## Ba2NiOsO6 (space group P-3m1)
r2SCAN+U results
abs(m_spin) on Ni (SOC): 1.70 μ_B
abs(m_spin) on Os (SOC): 0.84 μ_B
total spin magnetization with SOC: 0.03 μB per formula unit

## C13SbN2H11Br2 (space group Cm)
r2SCAN+rVV10 results
2p orbital population per N atom (occupied states): 3.4
barycentre of the filled part of the N 2p band referenced to the valence band edge E_v: -5.33 eV
1s orbital population per H atom (occupied states): 0.6
barycentre of the filled part of the H 1s band referenced to the valence band edge E_v: -5.75 eV
2p orbital population per C atom (occupied states): 2.7
barycentre of the filled part of the C 2p band referenced to the valence band edge E_v: -5.24 eV

## Hf2PtCu (space group P2_1/m)
r2SCAN results
formation energy from the elements: -0.70 eV per atom

## Ag3TaF8 (space group C222)
r2SCAN+rVV10 results
ρ_calc: 5.49 g/cm3